DFT results

gaseous BeO⁻, doublet, anion of: beryllium monoxide by ωB97X-D3(BJ) -> net atomic charge of beryllium in the Hirshfeld scheme -0.25 e, net atomic charge of oxygen in the Hirshfeld scheme -0.75 e, Hirshfeld spin population ρ_spin(Be) 1.00, Hirshfeld spin population ρ_spin(O) 0.00
low-density a-InGaZnO4 (ρ = 5.24 g/cm³), In atom (with a share of the trapped electrons; neighbours O at 2.03, 2.19 and 2.20 Å; nearest metal In at 2.77 Å; 1.98 Å from the defect) at an O vacancy (charge 0; the missing O was bonded to 3 In and 1 Zn; nearest metals In at 1.5 Å, In at 2.0 Å, Zn at 2.8 Å, In at 2.8 Å and In at 3.3 Å) by r2SCAN meta-GGA (remark: a learned potential made the glass) -> number of s electrons gained within the atom's sphere on introducing the defect 0.14